DFT results

Al(111) surface carrying 7.3 adsorbed fluorine atoms per nm², with no termination before adsorption, removal of one surface atom as AlF(g), 0.83 nm² supercell
functional: r²SCAN+rVV10
remark: not checked against measurements; a rebuilt layer, which a real surface needn't reach; an upper bound
removal energy (at the easiest site found, with any ligands taken from the surface): 2.72 eV

zinc-blende InP, indium–phosphorus divacancy, charge -1, spin 1/2, about C3v symmetry, nucleus: In with 4 P at 2.56 to 2.58 Å, 4.01 Å from the atom with the most spin, mean of 6 alike
functional: PBEsol on HSE06 geometries
remark: this charge is never the stable one
net spin on the atom (in its Voronoi cell): 0.006 electrons

the gas-phase dissociation RuH⁺ → Ru⁺ + H
functional: ωB97M-V//ωB97X-D3(BJ)
remark: not checked against measurements; includes a large, rough spin-orbit shift; a ground state's spin is unsure; an atom's spin-orbit lowering may be too small
dissociation energy at 0 K: 1.39 eV

amorphous Al2O3 surface bearing 7.2 OH groups per nm², 1-hexene adsorbed, surface cell area 1.11 nm²
functional: transition-state theory on ωB97M-V//r²SCAN+rVV10
remark: not checked against measurements; one patch of a glass that a learned potential made; the slab has a lower form
Arrhenius activation energy of molecular desorption (250 °C): 0.68 eV
log10 of the rate constant of molecular desorption in s⁻¹ (150 °C): 8.8
log10 of the rate constant of molecular desorption in s⁻¹ (250 °C): 10.3
log10 of the rate constant of molecular desorption in s⁻¹ (350 °C): 11.4
log10 of the rate constant of molecular desorption in s⁻¹ (450 °C): 12.1

H-terminated Si(001)-(2×1), reaction SiHCl3(g) + H* → SiHCl2* + HCl(g) (exchange with a surface group; the two bonds swap partners) at a surface Ge atom next to Ge, 2.36 nm² supercell
functional: r²SCAN+rVV10
remark: not checked against measurements
activation barrier (from the adsorbed state): 1.80 eV
transition-state energy (relative to the separated reactants): 1.51 eV
reverse barrier (from the adsorbed products): 1.19 eV
overall barrier (largest rise from any state to a later one, desorption included): 1.80 eV

wurtzite GaN (P6_3mc), vacant Ga site adjacent to F at an interstitial site, charge -1, spin 1/2, about C1 symmetry, nucleus: F with 1 N at 1.44 Å, part of the defect, 2.51 Å from the atom with the most spin
functional: r²SCAN on HSE06 geometries
remark: in a test radical the isotropic part was over 25% off the all-electron value
isotropic ¹⁹F hyperfine coupling a: 25.0 MHz
axial ¹⁹F hyperfine coupling b (A∥ = a + 2b): 46.8 MHz

In-Ga-Zn oxide (amorphous, 2:2:1 metal atomic ratio), O atom (bonded to 2 In and 1 Ga; to 3 In and 1 Ga without the defect; 3.53 Å from the defect) at interstitial H (charge +1; as a hydroxyl; nearest metals Ga at 2.4 Å, Zn at 2.5 Å, Ga at 2.5 Å, Ga at 2.8 Å and In at 2.9 Å)
functional: r2SCAN
remark: such values missed their lab check; a learned potential made the glass; includes a lasting rearrangement of the glass
quadrupole coupling C_Q of ¹⁷O: 5.16 MHz
field-gradient asymmetry η: 0.41

OH-terminated a-MoO3 (4.1 OH/nm²) as a model for molybdenum native oxide, reaction BuPO3H2 → O2P(OH)Bu* + H* (by O-H scission; BuPO3H2 = butylphosphonic acid), surface cell area 1.46 nm²
functional: r²SCAN+rVV10
remark: not checked against measurements; one patch of a glass that a learned potential made; the path is probably at a poor site
reaction energy (from the separated reactants to the adsorbed products): -1.46 eV

4H-SiC (P6_3mc), Ca substitutional on Si, energetically preferred configuration in each charge state
functional: HSE06
remark: the spin is unsure; not checked against measurements
transition level above the valence band top at a hydrostatic volume change of -1.5% (0/-1): 1.122 eV
transition level above the valence band top at a hydrostatic volume change of +1.5% (0/-1): 1.095 eV
transition level above the valence band top at -2% biaxial strain in the (001) plane (0/-1): 1.074 eV
transition level above the valence band top at +2% biaxial strain in the (001) plane (0/-1): 0.965 eV
transition level above the valence band top at -1% strain under uniaxial stress along [100] in the most favourable orientation (0/-1): 1.049 eV
transition level above the valence band top at +1% strain under uniaxial stress along [100] in the most favourable orientation (0/-1): 1.061 eV

ScF3(100) at its fivefold site, reaction Sc* + F* + Zn(C2H5)2(g) → Sc(C2H5)* + ZnF(C2H5)(g) at a top Sc atom (originally bonded to 5 F), 1.62 nm² cell
functional: RPBE//r²SCAN+rVV10
remark: not checked against measurements
reaction energy of the ligand's uptake: 2.00 eV

Zr-O bond scission in Zr(OH)3-OSi(OH)3 (Zr silicate cluster model) by aqueous HF in the presence of H3O⁺, 3 additional explicit water molecules, 1 M preassociated etchant, incoming ligand binds to the metal first
functional: ωB97M-V/SMD//B3LYP-D4
remark: this method missed its lab check; includes the metal's uptake of water; the metal may hold too few waters; forms with a further bridge, which can be much lower, were left out
electronic energy of the product complex relative to the separated reactants: -175.6 kJ/mol

gaseous ZrCpBr⁻, quartet, anion of: bromo(cyclopentadienyl)zirconium
functional: PBE0-D3(BJ)//ωB97X-D3(BJ)
remark: the doublet is spin-contaminated, so the true gap may differ much; a ground state's spin is unsure
electronic energy of the doublet relative to the quartet: 0.24 eV

gas-phase dissociative electron attachment e⁻ + ScCl2(NHMe) → ScCl(NHMe)⁻ + Cl
functional: r²SCAN-D4//ωB97X-D3(BJ)
remark: not checked against measurements
thermochemical threshold energy at 0 K: 4.66 eV

RhCl(PF3)2(a) → Rh(PF3)2(a) + Cl(a) on the Rh(111) surface with a preadsorbed silicon density of 10.2 atoms/nm², supercell area of 1.57 nm²
functional: rev-vdW-DF2
remark: this method missed its lab check on clean surfaces' barriers; an adsorbed state may be short-lived; it may split as it lands; no saddle, as the path falls straight to the products
energy of the proposed path's top above the adsorbed reactant: 0.22 eV

fcc Ir symmetric tilt Σ5 (310)/[001] GB with Cl solute, solute in its most stable interstitial site, area per solute 0.94 nm²
functional: r2SCAN
remark: this method missed its lab check
segregation energy from a substitutional site in bulk Ir (negative if bound): -1.39 eV

adsorbate-free (111) surface of CoSi2 with Si/Co/Si as its top three atomic layers, Si atom (in SiH3; bonded to 3 H, and to Co of the surface) of reacted SiH4 (split into SiH3 (on Co) and H (on Co and Si)), areal coverage of 0.91 per square nanometer
functional: r²SCAN ΔSCF on r²SCAN+rVV10 geometries
remark: not checked against measurements; other products may be lower
core-level Si 2p3/2 binding-energy shift (relative to Si bonded to 4 H in gaseous SiH4, after adding the adsorbate-free surface's work function): -2.69 eV
initial-state part of the Si 2p3/2 shift (relative to Si bonded to 4 H in gaseous SiH4, after adding the adsorbate-free surface's work function): 0.50 eV
final-state (screening) part of the Si 2p3/2 shift (relative to Si bonded to 4 H in gaseous SiH4, after adding the adsorbate-free surface's work function): -3.19 eV

third transition state in the aqueous cleavage of the Si-N bond of Si(OH)3-NH2 (a cluster model of silicon nitride) by acid hydrolysis with H3O⁺, 6 further explicit waters, etchant at 1 mol/L, associative path; at this point: Si-N breaks
functional: B3LYP-D4/C-PCM
Si-N distance (bond to the leaving group): 2.602 Å
magnitude of the imaginary frequency: 92 cm-1

gaseous RuEt(CO), name: carbonyl(ethyl)ruthenium
functional: ωB97M-V//ωB97X-D3(BJ)
ground-state spin multiplicity: 2

NiCl2(10-14), ligand transfer Cl* + Zn(C2H5)2 → C2H5* + ZnCl(C2H5), which hands C2H5 to a top Ni atom (originally bonded to 5 Cl), 1.44 nm² supercell
functional: r²SCAN+rVV10
remark: this method missed its lab check on barriers; a lower path may exist; a spin crossing wasn't calculated; its electronic state is in doubt; the saddle may be that of another motion
activation barrier (from the adsorbed state): 1.34 eV
transition-state energy (relative to the separated reactants): 0.41 eV
reverse barrier (from an intermediate): 0.74 eV
overall barrier (largest rise from any state to a later one, desorption included): 1.65 eV

loss of the CH3CH(CH2)CH3 ligand from Al(CH3CH(CH2)CH3)(CH3)* to form Al(CH3)* and CH3CH(CH2)CH3* on the Al-terminated (110) surface of Al3Ta
functional: harmonic transition-state theory on r²SCAN+rVV10//rev-vdW-DF2
remark: the same calculation in rev-vdW-DF2 missed its lab check on barriers; no saddle was found on the path
log10 of the forward rate constant in s⁻¹ (200 °C): 10.3
log10 of the forward rate constant in s⁻¹ (300 °C): 11.1
log10 of the forward rate constant in s⁻¹ (400 °C): 11.7
log10 of the backward rate constant in s⁻¹ (300 °C, per site at unit coverages): 13.1

CH3N(CH3)CCH2 adsorbate on the Al/Ni-terminated NiAl(110) facet
functional: optB88-vdW//rev-vdW-DF2
remark: the same calculation in rev-vdW-DF2 missed its lab check
formation energy (against CH4(g), NH3(g) and H2(g)): 3.80 eV

bare TiSi2 (001) substrate (C54 phase), surface Si atom (bonded to 3 Si and 4 Ti, and to Si of the adsorbate; level with the adsorbate-free surface's top heavy atom) beside reacted SiCl4 (split into Cl3Si (on Si and Ti) and Cl (on Ti)), areal coverage of 0.64 per square nanometer
functional: r²SCAN on r²SCAN+rVV10 geometries
remark: the thin slab distorts; the surface is metastable, as it has a lower form; other products may be lower
Bader charge of Si (ground state): -0.15 e
Bader charge of Si (with the core hole, counting its charge): -1.12 e

Pca2₁ HfO2 with La on 6.25% and W on 3.12% of the cation sites, relaxed lattice parameters and positions (zero stress), one Hf29La2WO64 SQS, no configurational averaging
functional: r²SCAN+rVV10
effective coordination number of La: 6.8
mean bond length of La: 2.368 Å
effective coordination number of Hf: 6.7
mean bond length of Hf: 2.132 Å
effective coordination number of W: 6.1
mean bond length of W: 1.964 Å

InGaZnO4 with an amorphous structure, Ga atom (bonded to 5 O; 3.82 Å from the defect) at interstitial H (charge -1; as H on metal; nearest metals Ga at 1.7 Å, Zn at 1.8 Å, Ga at 2.9 Å, Zn at 2.9 Å and Ga at 3.2 Å)
functional: LAK on r²SCAN geometries
remark: such values missed their lab check; a learned potential made the glass; usually not the lowest form at this charge
quadrupole coupling C_Q of ⁷¹Ga: 26.8 MHz

gas-phase reaction NbH3Cp2 → NbH3Cp + Cp
functional: a collision-limit estimate on PBE0-D3(BJ) with Lindemann falloff
remark: not checked against measurements
log10 of an upper bound on the rate constant in s⁻¹ (300 °C, in 100 Pa of N2): -20.0

2H-WS2 (P6_3/mmc), Se substitutional on S, 2H structure, lattice parameters fixed at measured values, net charge 0
functional: r2SCAN
remark: such values missed their lab check, which had only other elements
initial-state W 4f binding-energy shift from the perfect crystal (mean over 3 atoms 2.5 Å from the defect's centre): -0.06 eV
initial-state S 2p binding-energy shift from the perfect crystal (mean over 6 atoms 3.2 Å from the defect's centre): 0.00 eV
initial-state S 2p binding-energy shift from the perfect crystal (one atom 3.3 Å from the defect's centre): -0.02 eV
initial-state S 2p binding-energy shift from the perfect crystal (mean over 3 atoms 3.4 Å from the defect's centre): 0.02 eV
initial-state W 4f binding-energy shift from the perfect crystal (mean over 2 atoms 4.0 Å from the defect's centre): -0.01 eV
initial-state S 2p binding-energy shift from the perfect crystal (mean over 2 atoms 4.6 Å from the defect's centre): -0.02 eV

amorphous WO3 with 4.1 OH/nm² (model of the native oxide on W), tetrakis(dimethylamido)hafnium adsorbed on a full inhibitor layer of (dimethylamino)trimethylsilane (bound by SiMe3(NMe2) + H* → SiC3H9* + C2H7N; 2.7 per nm²), surface cell area 1.46 nm²
functional: rev-vdW-DF2//r²SCAN+rVV10
remark: not checked against measurements; one patch of a glass that a learned potential made
molecular adsorption energy (negative if bound): -0.57 eV

gas-phase dissociation Ru(EtCp)Me⁻ → Ru(EtCp)⁻ + CH3
functional: ωB97M-V//ωB97X-D3(BJ)
remark: not checked against measurements; a ground state's spin is unsure
dissociation energy at 0 K: 2.97 eV

zinc-blende BP (F-43m), interstitial Al, charge +3, no free-carrier scattering, 1e20 defects/cm³
functional: r²SCAN + T-matrix and Boltzmann transport
remark: this method missed its lab check on dopants that give free carriers
mean phonon-defect scattering rate (1.5 THz): 0.044 ns⁻¹
mean phonon-defect scattering rate (2 THz): 0.14 ns⁻¹
mean phonon-defect scattering rate (3 THz): 0.84 ns⁻¹
mean phonon-defect scattering rate (4 THz): 3.4 ns⁻¹
mean phonon-defect scattering rate (6 THz): 36 ns⁻¹
mean phonon-defect scattering rate (8 THz): 100 ns⁻¹

gaseous InMe2(iBu)⁻, doublet, anion of: isobutyldimethylindium
functional: ωB97X-D3(BJ)
zero-point energy: 5.164 eV

Hf(NH)Cl3 adsorbate on the Hf/N-terminated HfN(100) facet
functional: optB88-vdW//rev-vdW-DF2
remark: the same calculation in rev-vdW-DF2 missed its lab check
formation energy (against Hf(s), HCl(g), NH3(g) and H2(g)): -9.54 eV

α-cristobalite SiO2(101) with 4.9 single silanols per nm², reaction O-H* + MoOCl4 → O-MoCl4(OH)*, 1.63 nm² cell
functional: r²SCAN+rVV10
length of the new H-O bond in the product: 1.01 Å
length of the new Mo-O bond in the product: 1.87 Å